When trigonal SrPtTeO<sub>6</sub> (11-20) (P312) (7.9 Å thick layer) is calculated with HISS, the ionization energy is 7.48 eV.
When rhombohedral ordered Cd<sub>0.75</sub>Zn<sub>0.25</sub>S<sub>0.25</sub>Te<sub>0.75</sub> (11-20) (R3m) (6.6 Å thick layer) is calculated with r2SCAN, the ionization energy is 5.62 eV.
We ran PBEsol on trigonal SrAlSiH (11-20) (P3m1) (16.8 Å thick layer) and found that its ionization energy is 4.12 eV.
We ran LDA on orthorhombic YNbIr<sub>2</sub>Sb<sub>2</sub> (110) (Pmn2<sub>1</sub>) (8.0 Å thick layer) and found that its ionization energy is 3.72 eV.